First-principles data

compound; system; functional; remark; IR intensity per cell from the dynamic dipole normal to the surface [km/mol]
α-cristobalite SiO₂(101) surface with 4.9 single silanol groups per nm²; "band of the Si-O stretch of OH bonded to Si (mixed with the motion of the slab's own bonds; bend of OH bonded to Si; 3 modes per cell) at the reacting site after the step Hf-O-H* + HfCl4 → Hf-O-HfCl3* + HCl (earlier: HfCl4 binds at O-H and loses Cl as HCl, then H2O replaces the grafted group's Cl with OH, releasing HCl (three times)), supercell cross-section 1.6 nm²"; PBEsol; "not checked against measurements; the product may have lower forms"; 29
H-passivated Si(001)-2×1; "band of the bend of GeH bonded to three Si (2 modes per cell) at the reacting site after the step H* + H* → H2(g) (with one atom from each of two neighbouring top atoms that aren't dimerised (SiH-H and GeH-H); each site atom also has an outer H), supercell cross-section 2.4 nm²"; r2SCAN+rVV10; "not checked against measurements; this method's intensities are noisy on Si and Ge, and weak ones by twofold or more; the product may have lower forms"; 0.2